Computed values

Task: estimate the r²SCAN result for OsBe3 [I4/mmm].
Answer: net spin moment 0.00 Bohr magnetons per atom

Q: What does r²SCAN give for Ba2Mn3As4 [P21/m]?
A: The net spin moment is 0.00 Bohr magnetons per atom.

Q: What does r²SCAN give for Ba2TiMoO6 [Fm-3m]?
A: The net spin moment is 0.00 Bohr magnetons per atom.

Q: What does r²SCAN give for C15 CeNi2?
A: The net spin moment is 0.00 Bohr magnetons per atom.

Q: What does GGA-PBE give for ordered Zr1.5Ti0.5Ni [Fmm2]?
A: The net spin moment is 0.00 Bohr magnetons per atom.

Task: estimate the r²SCAN result for NaWSbO6 [P1].
Answer: net spin moment 0.00 Bohr magnetons per atom

Task: estimate the GGA-PBE result for MgZrAu2Sn2 [I-42d].
Answer: net spin moment 0.00 Bohr magnetons per atom

Task: estimate the r²SCAN+rVV10 result for Eu3BrCl5 [P3m1].
Answer: net spin moment 2.33 Bohr magnetons per atom

Q: What does r²SCAN give for TmMn2Ge2 [I4/mmm] (remark: 4f moments left out)?
A: The net spin moment is 0.00 Bohr magnetons per atom.

Task: estimate the r²SCAN+D4 result for tellurium chloride pentafluoride [Pmn21].
Answer: net spin moment 0.00 Bohr magnetons per atom

Q: What does r²SCAN give for GdRh5H4 [P1]?
A: The net spin moment is 0.70 Bohr magnetons per atom.

Task: estimate the r²SCAN result for U3W2Co9B4 [P6/mmm].
Answer: net spin moment 0.13 Bohr magnetons per atom

Task: estimate the r²SCAN result for strontium yttrium niobate [P21/c].
Answer: net spin moment 0.00 Bohr magnetons per atom

Task: estimate the r²SCAN result for TaFe2Ir [F-43m].
Answer: net spin moment 1.40 Bohr magnetons per atom

Q: What does r²SCAN give for Cs2AgAs2O7 [Cm]?
A: The net spin moment is 0.00 Bohr magnetons per atom.

Task: estimate the r²SCAN result for Cs6In2Pb3Sn4 [P1].
Answer: net spin moment 0.00 Bohr magnetons per atom

Task: estimate the r²SCAN+rVV10 result for Ba3Ge4C2 [Ibam].
Answer: net spin moment 0.00 Bohr magnetons per atom

Q: What does r²SCAN+rVV10 give for KMo3As3 [P63/m]?
A: The net spin moment is 0.00 Bohr magnetons per atom.

Q: What does r²SCAN give for K2CrMnAs2 [Pccm]?
A: The net spin moment is 0.00 Bohr magnetons per atom.

Q: What does GGA-PBE give for NbOsSi [Ima2]?
A: The net spin moment is 0.00 Bohr magnetons per atom.

Task: estimate the LDA result for VRu4Be3 [Im-3m].
Answer: net spin moment 0.00 Bohr magnetons per atom

Task: estimate the r²SCAN+rVV10 result for CaH4B2O6 [C2/c].
Answer: net spin moment 0.00 Bohr magnetons per atom

Q: What does r²SCAN+rVV10 give for copper(I) sulfate [Fddd]?
A: The net spin moment is 0.00 Bohr magnetons per atom.

Task: estimate the r²SCAN result for Zn2(BO3)(OH) [P21].
Answer: net spin moment 0.00 Bohr magnetons per atom

Q: What does GGA-PBE give for UAuSi [Pnma]?
A: The net spin moment is 0.96 Bohr magnetons per atom.

Q: What does r²SCAN+U give for NaFe11O16 [C2]?
A: The net spin moment is 0.82 Bohr magnetons per atom.

Task: estimate the r²SCAN result for FeCrS3 [Pnma].
Answer: net spin moment 0.00 Bohr magnetons per atom

Q: What does GGA-PBE give for W2Al [I4/mmm]?
A: The net spin moment is 0.00 Bohr magnetons per atom.

Q: What does HSE06 give for Dion–Jacobson RbSr2Nb3O10?
A: The net spin moment is 0.00 Bohr magnetons per atom.

Task: estimate the r²SCAN+rVV10 result for Sm(SeO3)Cl [Pnma] (remark: 4f moments left out).
Answer: net spin moment 0.00 Bohr magnetons per atom

Q: What does r²SCAN give for YCrS3 [Pnma] (remark: the magnetic order is undecided)?
A: The net spin moment is 0.60 Bohr magnetons per atom.

Task: estimate the r²SCAN result for Li2TaSbO6 [Pnn2].
Answer: net spin moment 0.00 Bohr magnetons per atom